{"formula": "hafnium digermanide/cadmium selenide (000-1)", "xc": "r²SCAN with HSE06 band edges", "remark": "this method failed a lab check: a barrier's change between two contacts on one III–V crystal; this method failed a lab check: a barrier's change between two nitrides or other such compounds on Si or Ge", "Ec − EF at the interface [eV]": -0.140, "EF − Ev at the interface [eV]": 1.56}
{"formula": "P-4m2 InGaP2(112) [zincblende (110)] on F-43m InSb(110)", "xc": "r²SCAN+rVV10", "W_sep [J m-2]": 0.706, "d_min (film–substrate) [Å]": 2.56, "interface dipole [eV]": 0.282}
{"formula": "sodium chloride (100) [Fm-3m]/strontium zirconate (001) [Pnma] heterointerface, coincidence cell 4", "xc": "r²SCAN+rVV10 with HSE06 band edges", "valence band offset (NaCl relative to SrZrO3) [eV]": -1.60, "conduction band offset (NaCl relative to SrZrO3) [eV]": -0.214}
{"formula": "Pnnm PtO2(010) on Pnma GdScO3(100)", "xc": "r²SCAN+rVV10 with HSE06 band edges", "remark": "4f levels left out", "valence band offset (PtO2 relative to GdScO3) [eV]": 1.63, "conduction band offset (PtO2 relative to GdScO3) [eV]": -2.54}
{"formula": "P-3m1 Ba3MgNb2O9(01-11) on Pm-3m SrTiO3(100)", "xc": "r²SCAN+rVV10", "W_sep [J m-2]": 2.74, "d_min (film–substrate) [Å]": 1.86, "interface dipole [eV]": -3.03}
{"formula": "copper (110) [Fm-3m] on YCuO2 (10-10) [P63/mmc]", "xc": "r²SCAN+rVV10 with HSE06 band edges", "remark": "this method failed a lab check: a barrier's change between two metals on one substrate", "Ec − EF at the interface [eV]": 1.90, "EF − Ev at the interface [eV]": 2.03}
{"formula": "Pnma Co2Si(100) on P6/mmm AlB2(0001)", "xc": "r²SCAN+rVV10", "W_sep [J m-2]": 4.75, "d_min (film–substrate) [Å]": 2.24, "contact potential difference (CPD) [eV]": 0.184}
{"formula": "ruthenium/zinc telluride (110)", "xc": "r²SCAN", "interfacial energy σ [J m-2]": 1.62}
{"formula": "interface of GaSb0.6875As0.3125 with Al0.875Ga0.125As0.4375Sb0.5625, (001) orientation, at the in-plane lattice constant of GaSb", "xc": "HSE06+SOC", "conduction band offset (Al0.875Ga0.125As0.4375Sb0.5625 relative to GaSb0.6875As0.3125) [eV]": 0.517, "valence band offset (GaSb0.6875As0.3125 relative to Al0.875Ga0.125As0.4375Sb0.5625) [eV]": 0.455, "theoretical band gap of GaSb0.6875As0.3125 [eV]": 0.300, "theoretical band gap of Al0.875Ga0.125As0.4375Sb0.5625 [eV]": 1.27}
{"formula": "BaHg6K(031) slab", "sg": "Amm2, orthorhombic", "xc": "r²SCAN", "surface energy σ [J m-2]": 0.33}
{"formula": "potassium bismuth sulfide (10-14) [R-3m]/gallium arsenide (110) [F-43m] heterointerface", "xc": "r²SCAN+rVV10 with HSE06 band edges", "valence band offset (KBiS2 relative to GaAs) [eV]": -1.55, "conduction band offset (KBiS2 relative to GaAs) [eV]": -1.16}
{"formula": "RbLuO2 (10-14) [R-3m]/cadmium selenide (11-20) [P63mc] heterointerface", "xc": "r²SCAN+rVV10 with HSE06 band edges", "valence band offset (RbLuO2 relative to CdSe) [eV]": -0.292, "conduction band offset (RbLuO2 relative to CdSe) [eV]": 3.42}